Simulation summary

crystal & symmetry & case & theory & remark & result \\
\hline
Fe$_{4}$Rh$_{4}$Ni$_{5}$ & P$\bar{1}$ & neutral Fe vacancy (VFe), supercell of 26 atoms & PBEsol & - & average nearest-neighbor outward relaxation at the defect site -0.020 Å; maximum change in position of a host atom 0.069 Å \\
(010) ordered Mg$_{0.5}$Cd$_{0.5}$S surface & Pna2$_{1}$ & 8.1 Å thin film & PBEsol & - & surface formation energy 0.49 J/m² \\
hafnon (hafnium(IV) silicate) & - & Ru substituting for Hf (RuHf), 1/8 substitution & r2SCAN & - & ΔE$_{sub}$ 10.97 eV \\
In4AlP5 & I-4m2 & - & r2SCAN & - & ΔE$_{f}$ -0.43 eV atom⁻¹ \\
ordered Ba$_{0.5}$Sr$_{0.5}$Al$_{2}$Ge$_{2}$ & Cmmm & - & PET-MAD-S 1.6 (machine-learned potential) & doubtful: it relaxed to a cell whose proportions differ from the given one's by over 8% & isotropic shear modulus μ (Hill approximation) 21.53 GPa; aggregate Young's modulus Y (VRH) 56.21 GPa; highest phonon frequency at q = 0 for the cell used in the calculation 344.9 1/cm; ν$_{VRH}$ 0.305; longitudinal wave velocity of the polycrystalline aggregate 4.127 km/s; v$_{t}$ (polycrystal) 2.186 km/s \\
Sc$_{5}$InN$_{6}$ & Pmmm & O substituting for N (ON) (site 2 of 4), 1/12 substitution & PBEsol & - & calculated maximum gap around the Fermi energy 0.483 eV; calculated ε(lowest unoccupied) − ε(highest occupied) 0.000 eV \\
germanium disulphide & I$\bar{4}$2d & Mg substituting for Ge (MgGe), 1/10 substitution & PBEsol & - & total spin magnetic moment of the cell 1.995 Bohr magnetons; maximum local spin moment 0.196 Bohr magnetons \\
(010) Ga$_{2}$Ge$_{2}$O$_{7}$ surface & P2$_{1}$/c & 14.6 Å thin film & vdW-DF3-opt1 & doubtful: it includes the strain energy of another functional's geometry & surface formation energy 1.08 J/m² \\